Computed values

r²SCAN run on copper in No. 225, substrate-free layer, 1.14 nm thick, parallel to the (110) plane, 9 atomic layers thick, top surface covered by an ordered fluorine overlayer at 5.5 atoms nm⁻², T = 300 K, current ∥ [1-10], from atomic-sphere projections finished: fraction of the ballistic conductance carried by layer 6 from the top = 11.2 %, fraction of the ballistic conductance carried by layer 7 from the top = 11.0 %, fraction of the ballistic conductance carried by layer 8 from the top = 11.4 %, fraction of the ballistic conductance carried by layer 9 from the top = 10.6 %
r²SCAN run on cobalt monosilicide in No. 198, substrate-free layer, 0.76 nm thick, parallel to the (111) plane, 12-layer film with dissimilar terminations: Co on top, cut 0.71 Å above the Si layer below it, 3 O/nm² ordered on the top surface, at 300 K with current in the [10-1] direction, partitioned by projection onto atom-centred spheres (remark: magnetic here, unlike the bulk, perhaps spuriously; functionals differ widely on its moments; very sensitive to the Fermi level) finished: relative contribution of atomic layer 6 from the top (silicon) to the ballistic conductance = 2.4 %, relative contribution of atomic layer 7 from the top (cobalt) to the ballistic conductance = 21.6 %, relative contribution of atomic layer 8 from the top (silicon) to the ballistic conductance = 1.1 %, relative contribution of atomic layer 9 from the top (cobalt) to the ballistic conductance = 5.7 %, relative contribution of atomic layer 10 from the top (silicon) to the ballistic conductance = 3.9 %, relative contribution of atomic layer 11 from the top (cobalt) to the ballistic conductance = 28.2 %
r²SCAN run on NbSi2 in P6222, free-standing 1.01 nm diameter [0001] nanowire, 36 atoms per repeat, as Nb12Si24, 300 K, current along the wire, by projection on atomic spheres (remark: partly reconstructed from the ideal cut; magnetic here, unlike the bulk, perhaps spuriously; functionals differ widely on its moments; its moments gain little, and may vanish with more k-points) finished: fraction of the ballistic conductance carried by undercoordinated atoms = 86.0 %
r²SCAN run on tantalum phosphide in No. 109, suspended 1.7 nm diameter [100]-oriented nanowire, wire stoichiometry Ta24P24, 48-atom 1D unit cell, axial current, 300 K, resolved by projection on spheres around the atoms (remark: magnetic here, unlike the bulk, perhaps spuriously) finished: fraction of the ballistic conductance carried by undercoordinated atoms = 67.0 %
r²SCAN run on titanium disilicide in No. 70, substrate-free layer, 0.62 nm thick, parallel to the (010) plane, cell setting a shortest and c longest, 9 layers thick, Si termination top and bottom with the cut 0.72 Å above the next Ti layer, ordered adsorbed H at 4.9 nm⁻² on the top side only, 300 K, current flowing along [100], decomposed by projecting onto atomic spheres finished: relative contribution of atomic layer 6 from the top (silicon) to the ballistic conductance = 2.8 %, relative contribution of atomic layer 7 from the top (silicon) to the ballistic conductance = 3.4 %, relative contribution of atomic layer 8 from the top (titanium) to the ballistic conductance = 33.3 %, relative contribution of atomic layer 9 from the top (silicon) to the ballistic conductance = 4.4 %
r²SCAN run on Cu2Al3 in No. 164, suspended 1.09 nm diameter [0001]-oriented nanowire, wire stoichiometry Al19Cu13, 32-atom 1D unit cell, axial current, 300 K, resolved by projection on spheres around the atoms finished: fraction of the ballistic conductance carried by undercoordinated atoms = 71.0 %
r²SCAN run on osmium monosilicide in No. 221, substrate-free layer, 0.76 nm thick, parallel to the (111) plane, thickness 9 atomic layers, two Si-terminated surfaces, T = 300 K, I ∥ [10-1], resolved by atomic-sphere weights finished: relative contribution of atomic layer 1 from the top (silicon) to the ballistic conductance = 4.3 %, relative contribution of atomic layer 2 from the top (osmium) to the ballistic conductance = 25.7 %, relative contribution of atomic layer 3 from the top (silicon) to the ballistic conductance = 3.5 %, relative contribution of atomic layer 4 from the top (osmium) to the ballistic conductance = 16.0 %, relative contribution of atomic layer 5 from the top (silicon) to the ballistic conductance = 0.9 %
GGA-PBEsol run on cobalt in No. 194, substrate-free layer, 1.7 nm thick, parallel to the (10-10) plane, 16 atomic layers thick, Co termination on both sides, each cut 0.71 Å above the adjacent plane, at 300 K, current ∥ [1-210], atomic-sphere projection finished: fraction of the ballistic conductance carried by layer 7 from the top = 5.9 %, fraction of the ballistic conductance carried by layer 8 from the top = 6.2 %
r²SCAN run on titanium trialuminide in No. 139, substrate-free layer, 1.83 nm thick, parallel to the (112) plane, D022 structure, 8 atomic planes, 300 K, transport direction [11-1], partitioned by projection onto atom-centred spheres (remark: magnetic here, unlike the bulk, perhaps spuriously; functionals differ widely on its moments) finished: fraction of the ballistic conductance carried by layer 7 from the top (Al/Ti) = 11.4 %, fraction of the ballistic conductance carried by layer 8 from the top (Al/Ti) = 16.5 %
r²SCAN run on zirconium disilicide in No. 63, substrate-free layer, 1.1 nm thick, parallel to the (001) plane, 6 atomic layers thick, [100] transport at 300 K, states projected onto atom-centered spheres finished: fraction of the ballistic conductance carried by layer 1 from the top (Zr/Si) = 18.6 %, fraction of the ballistic conductance carried by layer 2 from the top (Zr/Si) = 15.7 %, fraction of the ballistic conductance carried by layer 3 from the top (Zr/Si) = 15.7 %
r²SCAN run on scandium trialuminide in No. 221, substrate-free layer, 1.3 nm thick, parallel to the (110) plane, conduction along [001] at 300 K, decomposed by atomic-sphere projection, ordered array of 4.2 hydrogen adatoms per nm² on the upper face of 9 atomic layers ending in aluminum on both sides finished: ballistic conductance projected onto the H adsorbate, normalized to the total = 0.6 %, relative contribution of atomic layer 1 from the top (aluminum) to the ballistic conductance = 5.3 %, fraction of the ballistic conductance carried by layer 2 from the top (Al/Sc) = 19.0 %, relative contribution of atomic layer 3 from the top (aluminum) to the ballistic conductance = 4.1 %, fraction of the ballistic conductance carried by layer 4 from the top (Al/Sc) = 13.6 %, relative contribution of atomic layer 5 from the top (aluminum) to the ballistic conductance = 5.1 %
r²SCAN run on CuAl2 in I4/mcm, free-standing 1.12 nm thick (101) film, 18 atomic layers, both faces Al-terminated and cut 0.34 Å above the next Cu layer, with 4.3 Cl atoms/nm² adsorbed in an ordered layer on the top face, 300 K, current along [1-1-1], by projection on atomic spheres finished: relative contribution of atomic layer 18 from the top (aluminum) to the ballistic conductance = 3.7 %
r²SCAN run on Al3Ir in No. 194, suspended 0.79 nm diameter [10-10]-oriented nanowire, wire stoichiometry Al18Ir6, 24-atom 1D unit cell, axial current, 300 K, resolved by projection on spheres around the atoms finished: fraction of the ballistic conductance carried by undercoordinated atoms = 97.0 %
r²SCAN run on Os in P63/mmc, free-standing 1.08 nm thick (0001) film, 5 atomic layers, with 7.7 N atoms/nm² adsorbed in an ordered layer on the top face, 300 K, current along [11-20], by projection on atomic spheres finished: ballistic conductance projected onto the N adsorbate, normalized to the total = 1.7 %, fraction of the ballistic conductance carried by layer 1 from the top = 19.9 %, fraction of the ballistic conductance carried by layer 2 from the top = 18.5 %, fraction of the ballistic conductance carried by layer 3 from the top = 17.2 %, fraction of the ballistic conductance carried by layer 4 from the top = 16.8 %, fraction of the ballistic conductance carried by layer 5 from the top = 25.8 %
r²SCAN run on Al2Sc in No. 227, substrate-free layer, 2.4 nm thick, parallel to the (111) plane, 21 atomic layers thick, Al surface and Sc subsurface layers 1.64 Å apart on each side before relaxation, [10-1] transport at 300 K, resolved by projection onto atom-centered spheres finished: relative contribution of atomic layer 1 from the top (aluminum) to the ballistic conductance = 2.9 %, relative contribution of atomic layer 2 from the top (scandium) to the ballistic conductance = 8.1 %, relative contribution of atomic layer 3 from the top (aluminum) to the ballistic conductance = 0.6 %, relative contribution of atomic layer 4 from the top (scandium) to the ballistic conductance = 8.9 %, relative contribution of atomic layer 5 from the top (aluminum) to the ballistic conductance = 2.0 %, relative contribution of atomic layer 6 from the top (scandium) to the ballistic conductance = 7.6 %
r²SCAN run on ditungsten nitride in No. 141, suspended 0.46 nm diameter [100]-oriented nanowire, wire stoichiometry W4N2, 6-atom 1D unit cell, axial current, 300 K, resolved by projection on spheres around the atoms (remark: magnetic here, unlike the bulk, perhaps spuriously; another spin state competes) finished: fraction of the ballistic conductance carried by undercoordinated atoms = 40.0 %